We ran harmonic transition-state theory on optB88-vdW//rev-vdW-DF2 on the reaction CH3OH* → CH3O* + H* on Rh(111) precovered with 1.9 acac per nm² (1.57 nm² cell, acac: acetylacetonate) (remark: the same calculation in rev-vdW-DF2 missed its lab check on clean surfaces' barriers; the barrier may be too high, as the path starts above the reactants' lowest state; any barrier to entering the layer is left out) and found that its log10 of the reaction probability per collision from the gas (300 °C, if the layer doesn't block it) is -3.1. When the surface reaction H2O* → OH* + H* over Mo(110) in the presence of 2.3 adsorbed acac groups per nm² (1.75 nm² cell, acac: acetylacetonate) is calculated with harmonic transition-state theory on optB88-vdW//rev-vdW-DF2 (remark: the same calculation in rev-vdW-DF2 missed its lab check on clean surfaces' barriers; the layer has a lower arrangement that the search missed; the barrier may be too high, as the path starts above the reactants' lowest state; any barrier to entering the layer is left out), the log10 of the reaction probability per collision from the gas (300 °C, if the layer doesn't block it) is -2.2. When the reaction Ru(chd)(CO)3* → Ru(cyclo[CH2CHCHCHCHCH])(CO)3* + H* on Ru(10-15) precovered with 11.8 H per nm² (1.69 nm² cell, chd: 1,3-cyclohexadiene) is calculated with harmonic transition-state theory on optB88-vdW//rev-vdW-DF2 (remark: the same calculation in rev-vdW-DF2 missed its lab check on clean surfaces' barriers; may be too fast, as any rise to the separated fragments isn't counted), the log10 of the reaction probability per collision from the gas (300 °C, if the layer doesn't block it) is 0.0. We ran harmonic transition-state theory on RPBE//rev-vdW-DF2 on the loss of one F atom from adsorbed IrF6 to the Ir(211) surface, leaving IrF5* and F*, at a NH precoverage of 7.3 per nm² (cell cross-section 1.09 nm^2) (remark: the layer rearranges into a higher form than its reference, and a lower one may exist; may be too fast, as any rise to the separated fragments isn't counted) and found that its log10 of the reaction probability per collision from the gas (300 °C, if the layer doesn't block it) is 0.0.